First-principles data

Compound  Symmetry  Theory  Remark  Result
Nb4Ru5Zn  P4/mmm  DFT-r2SCAN  -  abs. cross section per particle volume (small sphere in water, 400–700 nm) 7.3 μm²/μm³; abs. cross section per particle volume (small sphere in water, 700–1350 nm) 4.2 μm²/μm³
Sr2Rh3Ir  R-3m  DFT-r2SCAN  -  average Bader charge of Sr 1.30 e; average Bader charge of Rh -0.59 e; average Bader charge of Ir -0.84 e
Ba3ZnSb2O9  P-3m1  DFT-r2SCAN  -  B/G 1.81; longitudinal speed of sound 5.89 km s⁻¹; vt 3.32 km s⁻¹; average elastic wave velocity vm 3.70 km s⁻¹; Debye characteristic temperature 460 K; minimum lattice thermal conductivity 1.2 W/(m K)
Ge2SeS  Pmc21  r2SCAN+rVV10  -  calculated direct band gap deformation potential ∂Eg,dir/∂ln V 1.06 eV; B 26.1 GPa
LaRu4P3  P4/mmm  DFT-r2SCAN  -  real dielectric function ε1(633 nm) 4.1; imaginary part of the dielectric function at 633 nm 13
Fr2LiTmAt6  Fm-3m  r2SCAN+rVV10 shifted to the HSE06 gap  4f levels left out  n∞ 2.13; electronic dielectric constant 4.53; 589 nm refractive index 2.24; Abbe number 13; direct absorption onset at α = 1 μm⁻¹ 3.59 eV; calculated optical absorption onset relative to Eg 0.16 eV
Ca3Zn8Al  R3m  DFT-r2SCAN  -  ε2^inter(0.5 eV) 151; ε2^inter(0.75 eV) 85; ε2^inter(1 eV) 53; ε2^inter(1.25 eV) 41; ε2^inter(1.5 eV) 36; ε2^inter(2 eV) 24
Zr2Fe2Co15  R-3m  DFT-r2SCAN  -  plasma frequency ωp 3.36 eV; root-mean-square Fermi velocity 2.68 ×10⁵ m/s; product of electrical resistivity ρ and carrier mean free path λ 16.3 ×10⁻¹⁶ Ω m²; smallest principal plasma frequency 3.24 eV; maximum Drude plasma frequency 3.59 eV; resistivity scaling figure of merit ρλ for the best axis 15.2 ×10⁻¹⁶ Ω m²
TiRhIn  P4/mmm  DFT-r2SCAN  -  magnetic moment per atom 0.00 μ_B/atom
Fe5ZnAl2  I4/mmm  DFT-r2SCAN  -  Vzz at the Zn nucleus -2.68 ×10²¹ V/m²; (Vxx − Vyy)/Vzz at the Zn site 0.00; absolute value of eQV_zz/h at the zinc nucleus 7.90 MHz; Zn NQR frequency ν_NQR (highest line) 2.37 MHz; Vzz at the Al nucleus -0.89 ×10²¹ V/m²; (Vxx − Vyy)/Vzz at the Al site 0.28
Cs3Mg2CdCl9  P-3m1  r2SCAN+rVV10  -  average Bader volume of Cs 34.5 Å³; average Bader volume of Mg 5.6 Å³; average Bader volume of Cd 15.4 Å³; average Bader volume of Cl 29.7 Å³
ordered ZnTe0.2Se0.8  R3m  DFT-r2SCAN  -  shear modulus of elasticity 28.8 GPa; Young modulus 74.7 GPa; Poisson's ratio σ 0.30; theoretical density 5.36 g/cm^3; B 61.2 GPa; universal elastic anisotropy (AU) 0.77